Simulation summary

| crystal | symmetry | case | theory | remark | result |
|---|---|---|---|---|---|
| clean Ir(111) surface after uptake of 1.3 N atoms/nm² | - | periodic surface cell, 0.76 nm² in area | r2SCAN+rVV10 | - | number of cleaved back bonds in the supercell 0.0 |
| hydroxylated m-HfO₂(1̄11) slab with 2.3 singly coordinated and 2.3 bridge-bonded OH groups per nm² of surface | - | surface Hf atom (bonded to 6 O, and to O of the adsorbate; 1.9 Å below the adsorbate-free surface's top heavy atom; one of 2 alike) beside intact adsorbed tricarbonyl(2,3-dimethylbutadiene)ruthenium, coverage = 0.76/nm2 | PBEsol ΔSCF on r2SCAN+rVV10 geometries | its lab check passed, but had no case like this; less sure for a transition metal in a compound | XPS chemical shift of Hf 4f7/2 from the substrate component 0.15 eV |
| amorphous SiO2 with 4.1 Si-CH3 per nm² | - | O atom (in C2H4O2; bonded to H and C; donating an H bond to O) of reacted acetic acid (turned into C3H7O2 (with CH3 from the slab, on Si)), coverage 0.69 per nm² | r2SCAN ΔSCF on r2SCAN+rVV10 geometries | its lab check passed, but had no case like this; one small patch, and a learned potential made the glass; other products may be lower | O 1s XPS peak position on a binding-energy scale zeroed at the adsorbate-free surface's vacuum level and calibrated with one measured line 537.21 eV; XPS chemical shift of O 1s from the substrate component -0.13 eV; initial-state contribution to the O 1s core-level shift relative to the substrate peak -0.43 eV; ΔBE_final(O 1s) vs. substrate peak 0.30 eV |
| aqueous conversion of [LaF3(H2O)5] (square antiprismatic, singlet) to [LaF3(H2O)3] (octahedral, singlet) | - | liquid water as the balancing species | ωB97M-V/SMD//B3LYP-D4 with 12 explicit outer waters and a learned potential's vibrations | not checked against measurements; unsure by about 10 kJ/mol | change in standard Gibbs free energy at 25 °C 16.0 kJ mol⁻¹ |
| a 6-atom Rh cluster on β-Si3N4(10-10) with 4.5 NH2 and 4.5 NH per nm² | - | lowest form found, unreacted with the surface | r2SCAN+rVV10 | this method missed its lab check; an atom lies within the surface; may include a change of the surface itself | E_(N−1) + E1 − EN (adsorbed clusters and isolated adatom) 2.10 eV |
| single gas-phase pair of neutral C and Hg atoms | - | lowest of the calculated electronic states | scalar-relativistic r2SCAN | - | HOMO eigenvalue at an interatomic distance of 0.2 Å -6.85 eV; HOMO eigenvalue at an interatomic distance of 0.25 Å -6.76 eV; HOMO eigenvalue at an interatomic distance of 0.3 Å -6.34 eV; HOMO eigenvalue at an interatomic distance of 0.35 Å -6.00 eV; HOMO eigenvalue at an interatomic distance of 0.4 Å -5.84 eV; HOMO eigenvalue at an interatomic distance of 0.45 Å -5.73 eV |
| a-InGaZnO₄ obtained at a quenching rate of 270 K ps⁻¹ | - | O atom (neighbours Ga at 1.80 Å (which has 4 O), Zn at 1.94 Å (4 O), In at 2.12 Å (5 O)), no defects, quench #2, broadening = 1 eV, energy calibrated to expt. ZnO peak | r2SCAN with half a core hole | such values missed their lab check; a learned potential made the glass | photon energy at which the O K-edge absorption cross section first reaches 0.25 Mb 531.82 eV; spectral centroid Ec of the oxygen K-edge absorption in the range 528 to 548 eV 538.99 eV; energy position of peak 1 of 3 in the O K-edge X-ray absorption near-edge structure 534.6 eV; energy position of oxygen K-edge XANES peak 2 of 3 538.2 eV; energy of the 3rd of 3 peaks in the O K-edge XAS spectrum 541.7 eV |
| a single Ni adatom on Si(111), with one H on each top Si atom | - | - | GGA-PBEsol | the same calculation in r2SCAN+rVV10 missed its lab check on barriers; the adatom is metastable, as it's lower once it enters or rearranges the surface; it lies within the top layers, so is no ordinary adatom | surface migration energy by the hopping mechanism, easiest direction 0.081 eV |
| Si–Ge bond cleavage in Si(GeH₃)₂(OH)-GeH₃ (a cluster model of SiGe) by HF₂⁻ in aqueous solution | - | explicit solvation by 3 further H2O, 1 mol dm⁻³ etchant, by an associative mechanism | LC-ωPBE-D3(BJ)/SMD//B3LYP-D4 | this method missed its lab check | ΔG of the reactant complex vs. separated reactants (25 °C) 23.2 kJ mol⁻¹; ΔG‡(TS1) relative to separated reactants (Si–F formation + 2 H transfers, 25 °C) 62.6 kJ mol⁻¹; free energy of intermediate 1 (adduct) at 25 °C with respect to the separated reactants 50.3 kJ mol⁻¹; ΔG of TS2 vs. separated reactants (Si–Ge cleavage, 25 °C) 79.4 kJ mol⁻¹; Gibbs free energy of intermediate 3 (bond cleaved, new group on the central atom) relative to the separated reactants at 25 °C 83.4 kJ mol⁻¹; G_rel of the 4th TS (H transfer, 25 °C, zero at separated reactants) 84.9 kJ mol⁻¹ |
| CFI₂⁻(g) → CFI⁻(g) + I(g) | - | - | ωB97M-V//ωB97X-D3(BJ) | not checked against measurements | energy change on dissociation at 0 K 2.22 eV |
| gas-phase reaction PCl2(OH) → PCl2 + OH | - | - | a collision-limit estimate on ωB97M-V//PBE0-D3(BJ) | not checked against measurements | common logarithm of an upper bound on the high-pressure-limit rate constant in s⁻¹ at 200 °C -27.1; common logarithm of an upper bound on the high-pressure-limit rate constant in s⁻¹ at 300 °C -19.3; common logarithm of an upper bound on the high-pressure-limit rate constant in s⁻¹ at 400 °C -13.7 |
| t-ZrO₂ (101) slab in vacuum (P42/nmc, 6 cation layers) | - | Al one cation layer below the outermost, 2 Al-for-Zr substitution and 1 missing O per 45 Å² cell, nothing adsorbed, axes of the 3.6 × 3.6 × 5.2 Å cell | r2SCAN on r2SCAN+rVV10 geometries | not checked against measurements | solution energy E_sol with respect to α-alumina and monoclinic ZrO₂ 0.687 eV per Al; dopant-induced shift in the vacuum-level step ΔE_vac (dopant side minus far side) -0.77 eV |
| gas-phase dissociative electron attachment e⁻ + SnMe2(NH2)2 → SnMe2(NH2)⁻ + NH2 | - | - | CCSD(T)//ωB97X-D3(BJ) | not checked against measurements | thermochemical threshold at 0 K 1.57 eV |
| Fe | Im3̄m | (110) cleavage through a layer of substitutional Ni on Fe sites, Γ_Ni = 4.55 nm⁻² (1 per 4 primitive 2D cells), cell charge q = 0, cleaved between atomic planes spaced by 1.97 Å | GGA-PBEsol | - | tensile stress across the cleavage plane when rigidly opened by 2.2 Å 7.03 GPa |
| decomposition of adsorbed CH₂OH to adsorbed CH₂ and adsorbed OH on Si/Ti-terminated Ti₅Si₃(0001) | - | - | harmonic transition-state theory on r2SCAN+rVV10//rev-vdW-DF2 | the same calculation in rev-vdW-DF2 missed its lab check on barriers; run without spin, with rev-vdW-DF2's change with spin added; the program warned about an electronic state | log10 of the rate constant of the forward reaction in s⁻¹ at 200 °C 11.8; log10 of the rate constant of the forward reaction in s⁻¹ at 300 °C 12.0; log10 of the rate constant of the forward reaction in s⁻¹ at 400 °C 12.2; log10 of the reverse rate constant in s⁻¹ at 300 °C, per site at unit coverages -8.7 |
| PF₃ adsorbed on Si-terminated tetragonal MoSi₂(112) | - | slab area 1.24 × 10⁻¹⁴ cm² per cell | rev-vdW-DF2 | not checked against measurements; the surface itself rearranges | average chemisorption or physisorption energy per adsorbate at 4.8 per nm², negative if bound -0.36 eV |
| the aqueous cleavage of the Si-N bond of Si(NH2)3-NHSiF3 (a cluster model of silicon nitride) by HF with H3O⁺ | - | 3 further explicit waters, etchant at 1 mol/L, its parts already together, associative path | LC-ωPBE-D3(BJ)/SMD//B3LYP-D4 | this method missed its lab check | ΔG‡ of TS4 measured from the separated reactants (Si–F bond-forming step, 25 °C) -61.5 kJ mol⁻¹; relative Gibbs energy of intermediate 4 (adduct, 25 °C, separated reactants taken as zero) -167.2 kJ mol⁻¹; Gibbs energy at 25 °C of transition state 5 (2 hydrogen transfers) with respect to the infinitely separated reactants -81.1 kJ mol⁻¹; Gibbs energy change from the separated reactants to the fifth intermediate (adduct) at 25 °C -96.1 kJ mol⁻¹; free energy of the sixth transition state (Si-N bond breaking) relative to the isolated reactants at 25 °C -88.5 kJ mol⁻¹; relative free energy of the product complex (PC) at 25 °C, with the sum of the isolated reactants set to zero -186.4 kJ mol⁻¹ |
| trigonal Te | P3121 | Sn on Te's site | HSE | - | r_min(Sn–Te), charge state q = 0 2.88 Å; Sn off-site displacement, q = 0 0.17 Å; r_min(Sn–Te), charge state q = -1 2.90 Å; Sn off-site displacement, q = -1 0.18 Å; r_min(Sn–Te), charge state q = -2 2.92 Å; Sn off-site displacement, q = -2 0.19 Å |
| gas-phase reaction Si(CH3)3(OC(CF3)(CHC(CF3)(O))) → Si(CH3)2(OC(CF3)(CHC(CF3)(O))) + CH3 | - | - | r2SCAN+rVV10//PBE0-D3(BJ) | - | enthalpy of reaction at 298 K 118.5 kJ mol⁻¹ |
| borophosphosilicate glass (BPSG) with 3 B and 2 P atoms per 14 Si atoms (Si₂₈B₆P₄O₇₅ cell) | - | reaction P=O + NH3 → P(NH2)-OH of one molecule with one P=O bond, representative site with d(P=O) = 1.45 Å, nearest-neighbour O at 1.45, 1.56, 1.56 and 1.58 Å from the attacked P, =O atom bound to 1 P | r2SCAN on r2SCAN+rVV10 geometries | barely checked against measurements; the glass is a bond-switching model; other bonds change too; probably about 0.2 eV too low, to judge by coupled cluster on molecules; includes the molecule's move from another atom, where it may react more easily | E_act with respect to the molecule's most favorable state next to the bond 1.44 eV |
| CoSi₂ | Fm3̄m | Al-on-Si substitution (Al_Si) | RPBE + defect scattering theory | not checked against measurements | dρ_0/dc (c → 0) 1.10 μΩ cm per at.% |
| clean W(110) + 4.7 Cl/nm² | - | recoil ejection of WCl from the surface, kick along the outward normal to the group WCl as a whole with ligands that it shared with its neighbours, which has 10 W-W, 1 W-Cl and 2 Cl-W bonds to the surface and whose W lies 1.83 Å below the highest atom, 0.85 nm² cell at 0 K, one trajectory after a recoil of 13.84 eV | r2SCAN molecular dynamics | - | Δz of WCl at 158.89 fs 3.55 Å; Δz of WCl at 201.78 fs 4.04 Å; Δz of WCl at 255.19 fs 4.54 Å |
| gas-phase reaction ZnCl(NMe2) → ZnCl + NMe2 | - | - | CCSD(T)//PBE0-D3(BJ) | not checked against measurements | bond strength as the dissociation enthalpy at T = 298 K 297.4 kJ mol⁻¹ |
| gas-phase dissociative electron attachment e⁻ + EtCpH → C7H9⁻ (SMILES C[CH]C1=CC=CC1) + H | - | parent molecule: 1-ethylcyclopentadiene | r2SCAN-D4//ωB97X-D3(BJ) | not checked against measurements | thermochemical threshold at 0 K 2.65 eV |
| rock salt-type GaN:Zn,Hf (16.7% Zn, 16.7% Hf, relative to all cations) | - | σ = 0, single SQS configuration, Ga₃₂Zn₈Hf₈N₄₈ | GGA-PBEsol | not checked against measurements | a-axis lattice parameter 4.308 Å |
| N on O's site with added H near the interface of amorphous Al2O3 on amorphous InGaZnO4 | - | 2.5 Å into the amorphous InGaZnO4 from interface 1 | TASK | one site in one model; the glass itself may hold the carrier; the passivant doesn't stay bonded at the defect; includes a wider rearrangement of the stack; the same calculation in HSE06 missed its lab check | (+4/0) charge transition level above the a-InGaZnO₄ VBM 0.71 eV |
| amorphous In-Ga-Zn oxide (In:Ga:Zn = 1:1:2) | - | In atom (neighbours O at 2.07, 2.10, 2.13, 2.14 and 2.36 Å; nearest metal Ga at 3.13 Å; 4.28 Å from the defect) at an O vacancy (charge +1; the missing O was bonded to 1 In, 1 Ga and 2 Zn; nearest metals Zn at 1.8 Å, In at 2.0 Å, Zn at 2.3 Å, Ga at 2.5 Å and Zn at 3.2 Å) | r²SCAN | not checked against measurements; a learned potential made the glass; it may ionize in a larger cell; this method's Ga and In couplings were 30 to 70% too small in two measured radicals; the isotropic part lacks core polarization; this form is never the stable one in HSE06 | ¹¹⁵In isotropic hyperfine coupling constant 86.8 MHz; smallest-magnitude principal value of the ¹¹⁵In hyperfine tensor 85.8 MHz; A_mid(¹¹⁵In) (hyperfine principal value of intermediate magnitude) 86.4 MHz; ¹¹⁵In A-tensor principal value (largest by absolute value) 88.4 MHz |
| amorphous GeO2 | - | reaction Ge-O + HF → Ge-F + H-O of one molecule with one Ge-O bond, at one 1.77 Å bond picked for a low product, with the attacked Ge bonded to 4 O, and the leaving O to 2 Ge at an angle of 114° to the bond, at the transition state | r2SCAN+rVV10 | a learned potential made the glass | net charge on the attacked Ge by Bader partitioning 2.54 e; q_Bader(leaving O) -1.22 e; net Bader charge on the reacting molecule's F -0.74 e; net atomic charge of the transferred H from Bader analysis 0.69 e |
| the gas-phase ligand exchange SiCl(CH3)3 + BH3 → SiH(CH3)3 + BH2Cl | - | - | transition-state theory with Eckart tunneling on PBE0-D3(BJ)//ωB97X-D3(BJ) | not checked against measurements | log10 of the high-pressure-limit rate constant (cm³ molecule⁻¹ s⁻¹) at 100 °C -18.4; log10 of the high-pressure-limit rate constant (cm³ molecule⁻¹ s⁻¹) at 200 °C -17.4; log10 of the high-pressure-limit rate constant (cm³ molecule⁻¹ s⁻¹) at 300 °C -16.6; log10 of the high-pressure-limit rate constant (cm³ molecule⁻¹ s⁻¹) at 400 °C -16.1 |
| the reaction RuCl2(CO)2* → RuCl(CO)2* + Cl* on Al-terminated RuAl(100) | - | - | optB88-vdW//rev-vdW-DF2 | this method puts whole depositions too far uphill | reaction energy with each species adsorbed separately -0.66 eV |
| Ru | P6₃/mmc | Cu solute atom at an Ru lattice site near the I2 SF on (0001) | r²SCAN | not checked against measurements; the reference site may not be converged | segregation energy at the site closest to the fault plane (negative = bound) -0.362 eV |
| TiSi₂ | Fddd | Ru-on-Si substitution (Ru_Si), a < b < c | r²SCAN | - | ΔV_rel, 192-site supercell 3.4 Å³; minimum interatomic distance between the defect atom and Ti 2.53 Å; Ru defect-atom offset from the site center, Δr 0.30 Å; Bader charge of the Ru defect atom -0.93 e |